DFT results

Within r²SCAN, Ti3TaCoAl5 in P4mm is found to have a DOS near EF (about ±0.4 eV) of 0.647 states/eV per atom.
Within PBEsol, a (101)-oriented surface of Ca4SnP in P4/mmm (16.4 Å film) is found to have a surface energy γ of 0.53 J/m^2.
The (11-20) surface of LaScNi2Si2 in P-3m1 (4.1 Å film) was studied in HSE06, where its DOS near EF (about ±0.2 eV) equals 0.463 states/eV per atom.
HfTe3 in P-1 was studied in r2SCAN+D3(BJ), where its computed band gap Eg equals 0.00 eV.
A (101)-oriented surface of Sr2Cu6As5 in I4/mmm (4.1 Å film) was studied in r2SCAN+rVV10+SOC, where its DOS near EF (about ±0.2 eV) equals 0.246 states/eV per atom.
Ge_Pd in L12 VPd3 (1 in 24) was studied in HSE06, where its spin polarization near EF equals 24.02 % and its largest local magnetic moment (spin contribution) equals 2.044 μ_B.
Within rVV10, I_Se in ordered GeS1.5Se0.5 in Cm (1 in 6) is found to have an energy of substitution of 0.31 eV.
Within PET-OMat-S (machine-learned potential), V3Ni2 in Fmmm is found to have a cell volume per atom of 12.2 Å³ per atom.
Within HSEsol, rhombohedral MoB2 is found to have a DOS near EF (about ±0.4 eV) of 0.235 states/eV per atom.
Ag_Ta (site 1 of 2) in 4Hc-TaSe2 (1 in 12) was studied in optB88-vdW, where its DOS near EF (about ±0.4 eV) equals 0.675 states/eV per atom.
Within HSE06, the (11-20) surface of Hf2ZrC2N in P-3m1 (9.8 Å film) is found to have a computed band gap Eg of 0.00 eV.
Within vdW-DF3-opt2, a (100)-oriented surface of V2PtNi8 in C2/m (12.4 Å film) is found to have a computed band gap Eg of 0.00 eV.
Within rMS-RPBEl, As substituting for Te (site 3 of 3) in Hg5SSeTe3 in Cm (1 in 9) (remark: doubtful: it includes the strain energy of another functional's geometry) is found to have an energy of substitution of 0.83 eV.
Within HSE06, a (001) slab of WAl (about 12 Å thick ({100} on the underlying cubic axes), with Si for the outermost Al) is found to have a DOS near EF (about ±0.2 eV) of 0.287 states/eV per atom.
Y6Rh2Al5InGe4 in Amm2 was studied in PBEsol, where its ΔHf equals -0.90 eV/atom.
Within r²SCAN, Au_In in InTe in Fm-3m (1 in 16) is found to have an energy of substitution of 0.62 eV.
Within LDA, Sn_Ir in A15 Mo3Ir (1 in 8) is found to have a DOS near EF (about ±0.4 eV) of 1.022 states/eV per atom.
Within r²SCAN, Mo_Mn in Heusler Co2MnGa (1 in 8) is found to have a DOS near EF (about ±0.4 eV) of 0.634 states/eV per atom, a spin polarization near EF of 19.18 %, a total magnetic moment per cell of 32.74 μ_B and a largest local magnetic moment (spin contribution) of 3.129 μ_B.
ScPd5Zn4 in P4/mmm was studied in HSE06, where its computed band gap Eg equals 0.00 eV.
The (11-20) surface of KScO2 in P63/mmc (6.4 Å film) was studied in LDA, where its computed band gap Eg equals 2.64 eV.
Within HSE06, a (101)-oriented surface of Ti5Se4 in I4/m (9.7 Å film) (remark: doubtful: it includes the strain energy of another functional's geometry) is found to have a surface energy γ of 1.39 J/m^2.
V_Ca[0] in CaPtAuAl2 in P4/nmm (30-atom cell, from the pure elements) was studied in PET-OMAD-S (machine-learned potential), where its ΔEf equals 3.12 eV.
A two-dimensional (2D) nanosheet of SnGeSe3 in P21/c (2 layers) was studied in r2SCAN+rVV10, where its ionization potential equals 5.36 eV.
Within vdW-DF-cx, ScPdAg in Cmcm is found to have a cell volume per atom of 17.2 Å³ per atom.
Within HSEsol, Ge substituting for Sn in Sc4Au3Sn in R-3m (1 in 4) is found to have a DOS near EF (about ±0.4 eV) of 0.429 states/eV per atom.
Within HSE06, a (100)-oriented surface of Cd2Hg2ZnS5 in I-4m2 (4.0 Å film) is found to have an E_vac − E_CBM of 3.67 eV.
Within PET-OMat-S (machine-learned potential), MgGa2GeN4 in I-42m is found to have a compression modulus of 155 GPa.
Within PBEsol, the (001) surface of Ca3FeN3 in Cmcm (5.0 Å film) is found to have a surface energy γ of 0.86 J/m^2.
A two-dimensional (2D) nanosheet of Mn2SSe2 in R-3m (2 layers) was studied in LDA (remark: doubtful), where its magnetocrystalline anisotropy energy E_MCA (positive favors an easy axis) equals 0.003 meV atom⁻¹ and its MCA energy per film area (positive: easy axis, negative: easy plane) equals 0.055 mJ/m².
Within PBEsol, Nb_Ni[0] in Nb2Ni3Si Laves phase (36-atom cell, from the pure elements) is found to have a ΔEf of 0.81 eV.
A two-dimensional (2D) nanosheet of PtS2 in P63mc (2 layers) was studied in rev-vdW-DF2, where its spectral absorptance of the suspended film at a wavelength of 589 nm equals 23.77 % and its spectral absorptance of the suspended film at a wavelength of 193 nm equals 22.31 %.
Within HSEsol, a (001)-oriented surface of Ni2AuGa in Pmma (12.3 Å film) is found to have a work function Φ of 4.95 eV.